DFT results

- Zr6PaGdO16 [I-4m2]: DFT-HSE06 (remark: with a line 75% as strong at 226 cm⁻¹) HSE06 Raman shift of the most intense line above 50 cm⁻¹ 100 cm-1